| Formula | System | Method | Remark | ΔE relative to 0.667 TiO2 (rutile) + 0.333 SnO2 (rutile) [meV per formula unit] |
|---|---|---|---|---|
| rutile-type TiO2–SnO2 superlattice with (101) interfaces | alternating 2 and 1 cation planes, zero stress | r²SCAN+rVV10 | not checked against measurements; the rutile cell can't hold a distortion that may lower it | 68.1 |